Calculated properties

When the etch step (*Ge)2(*GeBr)GeBr + NH3(g) → (*Ge)2(*GeBr)Ge(NH2) + HBr(g) (NH3 replacing Br) on Ge(100)-(2×1):Br with one Br per dimer atom (1.28 nm² cell) is calculated with HSE06-D3(BJ)//r2SCAN+rVV10 (remark: r2SCAN+rVV10 missed its lab check on barriers; a higher saddle may lie on the way; no saddle was found), the activation barrier (from the adsorbed state) is 1.10 eV and the overall barrier (largest rise from any state to a later one, desorption included) is 1.10 eV. We ran r2SCAN with HSE06 band edges on the point defect Ti$_\text{i}$ in ordered ZnSe$_{0.25}$S$_{0.75}$ [P-43m] (an ordered alloy, in the growth that favours it most, with chemical potentials relative to the elements of -1.35 eV for Ti) (remark: a lower state may be missing; not checked against measurements) and found that its formation energy with Fermi level at valence band top (charge +2) is -0.41 eV, its formation energy with Fermi level at valence band top (charge +1) is 1.30 eV, its formation energy with Fermi level at valence band top (charge -2) is 11.07 eV and its formation energy with Fermi level in mid gap is 2.62 eV. We ran r2SCAN+rVV10 on an M-phase (P21/c) Hf$_{0.5}$Zr$_{0.5}$O$_2$ (-111) film with 6 layers of metal ions and vacuum on both sides (Hf and Zr in alternate planes, bare, doped with 1 La for Hf and 1 F for O per 44 Å² cell, dopants in the second cation layer) (remark: not checked against measurements) and found that its shortest distance from La to F is 2.45 Å and its mean change in the bond vectors far from the dopants is 0.03 Å. We ran r2SCAN on HSE06 geometries on the Ga$_\text{Al}$-V$_\text{O}$ associate in θ-aluminum(III) oxide (charge -1, spin 1/2, on the Al site with 4 O at a mean 1.77 Å and the O site with 3 Al at a mean 1.79 Å, about C1 symmetry, nucleus: O with 3 Al at 1.88 to 1.94 Å and 1 Ga at 1.99 Å, 4.54 Å from the atom with the most spin) (remark: in a test radical the isotropic part was over 25% off the all-electron value) and found that its isotropic ¹⁷O hyperfine coupling a is -67.8 MHz and its axial ¹⁷O hyperfine coupling b (A∥ = a + 2b) is -6.67 MHz. When Ti(CH$_3$)Cl$_3$* dissociation to TiCl$_3$* and CH$_3$* on Al-precovered, Al-terminated Al$_3$Ti(110) (17.1 added atoms/nm²) (1.4 nm² cell) is calculated with harmonic transition-state theory on rev-vdW-DF2 (remark: this method missed its lab check on clean surfaces' barriers; the path may rise further; only an estimate, as no saddle converged; may be too fast, as any rise to the separated fragments isn't counted), the log10 of the forward rate constant in s⁻¹ (200 °C) is 10.5, the log10 of the forward rate constant in s⁻¹ (300 °C) is 10.7, the log10 of the forward rate constant in s⁻¹ (400 °C) is 10.9 and the log10 of the reaction probability per collision from the gas (300 °C) is -1.3. When the C$_\text{O}$-Si$_\text{Zr}$ associate in m-zirconium(IV) oxide (charge -1, spin 1/2, on the O site with 4 Zr at a mean 2.21 Å, about C1 symmetry, nucleus: O with 3 Zr at 2.07 to 2.13 Å, 2.58 Å from the atom with the most spin) is calculated with HSE (remark: this charge is never the stable one), the principal ¹⁷O hyperfine value (smallest in size) is -15.6 MHz, the principal ¹⁷O hyperfine value (middle in size) is -15.9 MHz, the principal ¹⁷O hyperfine value (largest in size) is -50.1 MHz and the core-polarization part of the isotropic ¹⁷O hyperfine coupling is 9.24 MHz. We ran HSE06 at r2SCAN's lattice on a vacancy of La next to interstitial H in rhombohedral LaAlO3 [R-3c] (charge -2, C2 symmetry, local vibrational mode: the 2nd highest of 2, a bend or wag of H across its bond to O) and found that its harmonic wavenumber is 931 cm-1. When zinc telluride [F-43m] (in shear on (111) along [-1-12], other stresses relaxed) is calculated with r²SCAN, the strain energy (at 21% shear strain) is 90.7 meV/atom, the strain energy (at 24.5% shear strain) is 124.7 meV/atom, the strain energy (at 28% shear strain) is 163.1 meV/atom, the strain energy (at 31.5% shear strain) is 203.9 meV/atom, the strain energy (at 33.2% shear strain) is 224.8 meV/atom and the strain energy (at 35% shear strain) is 244.2 meV/atom. We ran ωB97M-V/C-PCM//B3LYP-D4 on the Si–H bond of SiH$_2$(GeH$_3$)–H, a SiGe cluster model, cleaved by F⁻ with NH$_4$⁺ in water (3 further explicit waters, etchant at 1 mol/L, its parts already together, associative path) (remark: this method missed its lab check) and found that its Gibbs energy of the reactant complex relative to the separated reactants (25 °C) is 47.0 kJ/mol, its Gibbs energy of the first transition state relative to the separated reactants (Si-F forms, 25 °C) is 66.8 kJ/mol, its Gibbs energy of the intermediate relative to the separated reactants (adduct, 25 °C) is 44.2 kJ/mol, its Gibbs energy of the second transition state relative to the separated reactants (Si-H breaks and H transfer, 25 °C) is 96.1 kJ/mol and its Gibbs energy of the product complex relative to the separated reactants (25 °C) is -28.0 kJ/mol. When the elementary step Si$_3$H$_8$* → SiH$_3$SiH$_2$* + SiH$_3$* on the Si-terminated tetragonal WSi$_2$(112) slab bearing 4.8 CH$_3$ species per nm² (1.24 nm² cell) is calculated with r2SCAN+rVV10//rev-vdW-DF2 (remark: the same calculation in rev-vdW-DF2 missed its lab check on clean surfaces' barriers; the barrier may be too high, as the path starts above the reactants' lowest state; the layer rearranges into a higher form than its reference, and a lower one may exist; DFT didn't follow the whole path), the activation barrier from the adsorbed reactant is 1.80 eV, the energy of the transition state relative to the gas-phase reactant is 1.42 eV and the energy of the transition state less that on the clean surface, both relative to the gas is 1.50 eV. We ran PBE0-D3(BJ)//ωB97X-D3(BJ) on the gas-phase ligand exchange SnCl2 + SiH2Cl2 → SnHCl + SiHCl3 (remark: not checked against measurements; the saddle lies below the separated products) and found that its activation enthalpy at 298 K (from separated reactants, singlet path) is 47.8 kJ/mol. When an anatase TiO$_2$/SnO$_2$ (001) superlattice (5 and 1 cation planes in turn, stress-free, space group I-4m2) is calculated with DD-PBE0 on r2SCAN+rVV10 geometries (remark: not checked against measurements), the calculated band gap is 3.5 eV.